Simulation summary

a-InGaZnO4 at a low density of 5.24 g/cm³, O atom (bonded to 2 Ga and 1 Zn; 3.32 Å from the defect) at an O vacancy (charge +2; the missing O was bonded to 2 In and 1 Zn; nearest metals In at 2.0 Å, In at 2.1 Å, Zn at 2.3 Å, Ga at 3.1 Å and Zn at 3.2 Å) by DFT (r2SCAN) (remark: not checked against measurements; a learned potential made the glass; includes a lasting rearrangement of the glass; without the cell's charged background, about 0.2 eV higher per unit of positive charge; with the core hole its sign may differ) => O 1s binding energy shift without final-state effects, relative to the O average in the defect-free film 0.26 eV, O 1s BE shift (initial state only, same atom, defective minus pristine) 0.24 eV